Simulation summary

Q: What does rev-vdW-DF2 give for Mo2VSe2Te4 [P3m1] (+1% biaxial strain in the (0001) plane)?
A: The largest spin moment on one atom is 0.899 μB, the energy relative to the unstrained cell is 2.184 meV/atom and the mean in-plane stress, positive in tension is 1.427 GPa.

Q: What does HSE give for Ca₃Fe₂CuO₈ (calcium iron copper oxide) [Pmmm]?
A: The largest spin moment on one atom is 3.715 μB.

Task: estimate the HSE result for Sr₂NiF₆ (strontium nickel fluoride) [P3̄m1].
Answer: largest spin moment on one atom 1.788 μB

Task: estimate the HSE result for CeAuOS [Cmme].
Answer: largest spin moment on one atom 0.933 μB

Task: estimate the optB88-vdW result for Co₂NiSiO₄ [Fmm2].
Answer: largest spin moment on one atom 2.254 μB

Q: What does r²SCAN give for Ba₂VO₃H [Immm] (at 6 GPa) (remark: doubtful: the result may have an error that comes from the set-up or the analysis)?
A: The largest spin moment on one atom is 1.445 μB.

Q: What does vdW-DF-cx give for LiFeI₄ (lithium iron iodide) [P2/m] (AFM stacking of FM (001) layers) (remark: doubtful: a label or description may not fit the structure that was computed)?
A: The largest spin moment on one atom is 3.465 μB.

Task: estimate the BLYP result for SrCrF₆ (strontium chromium fluoride) [R3̄m].
Answer: largest spin moment on one atom 1.838 μB